Q: What does DFT-LDA give for HfNbNi2Si4 (space group P4mm) (remark: doubtful)?
A: The net magnetic moment μ is 0.00 μB/atom.

Task: estimate the DFT (PBEsol) result for a neutral missing aluminum atom (VAl) (site 1 of 6) in monoclinic WAl3 (space group C2/m) (supercell size: 32 atoms).
Answer: DOS near E_F (about ±0.4 eV) 0.366 states/eV per atom